Calculated properties

According to WC, CaCoNiSi2 (space group #131) has a computed bandgap of 0.00 eV.

According to DFT-HSE06, Pt7Ni5 (space group Pmm2) (+2% biaxial strain in the (010) plane) has a computed bandgap of 0.00 eV.

At the DFT-PBEsol level, Ge5SiSn6 (space group #156) (biaxially strained by -1.6% in the (0001) plane) shows a computed bandgap of 0.00 eV.

At the DFT-HSE06 level, Cd3ZnSSe3 (space group P3m1) (+0.75% uniaxial strain along [1-100]) shows a computed bandgap of 1.55 eV.

Experimentally, unstrained MoB (β, Cmcm) has a band gap of 0 eV (metallic, no gap). At the DFT-PBEsol level, beta-molybdenum monoboride (space group #63) (uniaxially strained by +1.6% along [010]) shows a computed bandgap of 0.00 eV.

At the DFT-HSE06 level, Ga3Ir7 (space group #12) (lattice fixed to that of Co7Ga3) shows a computed bandgap of 0.00 eV.

According to r2SCAN-L, Nb8Ti (space group #139) (biaxially strained by -3.6% in the (100) plane) has a computed bandgap of 0.00 eV.

At the DFT-PBEsol level, WMnPd4 (space group P4/mmm) (remark: not the ground state) shows a computed bandgap of 0.00 eV.

At the DFT-r2SCAN level, ZrScCu (space group P4/nmm) shows a computed bandgap of 0.00 eV.

At the r2SCAN+rVV10 level, HfPd2Se6 (space group C2/m) (-2% biaxial strain in the (010) plane) shows a computed bandgap of 0.00 eV.

In experiments on unstrained MgSe (zincblende, F-43m), the band gap is 4.0 eV. At the GLLB-SC level, zinc-blende magnesium selenide (sheared by +2.25% between the [001] and [110] axes) shows a computed bandgap of 4.87 eV.

According to DD-PBE0, C6H8B2Se4 (space group #2) has a computed bandgap of 4.23 eV.

When unstrained Mg2SiO4 (forsterite, Pnma) is measured, the band gap is 8.4 eV (single crystal). According to HSE12s, magnesium orthosilicate (Mg2SiO4) (space group #164) (uniaxially strained by -2.25% along [1-100], zero transverse strain) has a computed bandgap of 7.23 eV.

At the BEEF-vdW level, Co5Ni4 (space group I4/mmm) (+2.25% shear strain between [001] and [110]) shows a computed bandgap of 0.00 eV.

According to DFT-PBEsol, C6Si3Ta2Ti (space group #156) (biaxially strained by +1% in the (11-20) plane) has a computed bandgap of 0.00 eV.

At the DFT-HSE06 level, Mn3Pt5 (space group P2/m) (+0.5% biaxial strain in the (001) plane) shows a computed bandgap of 0.00 eV.

According to r2SCAN-L, Ti6CrAl5 (space group P2/m) has a computed bandgap of 0.00 eV.

Experimentally, MgO (Fm-3m) has a band gap of 7.8 eV (magnesia). At the DFT (LDA) level, periclase (magnesium oxide) shows a computed bandgap of 4.82 eV.

At the r2SCAN+D3(BJ)-ATM level, C4O2S4 (space group P21/c) (at 1.5 GPa) shows a computed bandgap of 2.61 eV.

At the DFT-HSE06 level, BaCdO6Sn2 (space group #155) shows a computed bandgap of 2.47 eV.

At the DFT (LDA) level, VW3S4Te4 (space group P3m1) shows a computed bandgap of 0.00 eV.

According to DFT-r2SCAN, ordered MoReS2.5Te0.5Se (space group #6) (uniaxially strained by +1.5% along [100]) has a computed bandgap of 0.00 eV.

According to PBEsol+DMFT, Cr5Fe3Mn3Si5 (space group #160) (biaxially strained by -1.5% in the (0001) plane) has a computed bandgap of 0.00 eV.

According to DFT-r2SCAN, O9PbSn4 (space group #5) has a computed bandgap of 2.75 eV.

At the v2-sregTM level, Ca2MgNi4Al3 (space group P-4m2) (+0.8% uniaxial strain along [001]) shows a computed bandgap of 0.00 eV.

As measured, WSe2 (layer-type, P63/mmc) at ambient pressure has a band gap of 1.2 eV. At the DFT-HSE06 level, tungsten diselenide (WSe2) (space group #187) (at p = 1.5 GPa) shows a computed bandgap of 1.47 eV.

At the DFT-PBEsol level, TlAt (space group Fm-3m) shows a computed bandgap of 1.30 eV.

At the MS1 level, Sc2InSe (space group R3m) shows a computed bandgap of 0.00 eV.

At the MS0 level, Ag5BrF4 (space group #87) shows a computed bandgap of 0.16 eV.

At the v2-sregTM level, Pr2Fe2O3Se2 (space group I4/mmm) (-1.5% biaxial strain in the (001) plane) shows a computed bandgap of 0.00 eV.

According to r2SCAN0, BeZn3TeS3 (space group Imm2) (Cm order with 42% unlike pairs) has a computed bandgap of 3.15 eV.

According to DFT-PBEsol, MnSi6 (space group Cmcm) has a computed bandgap of 0.00 eV.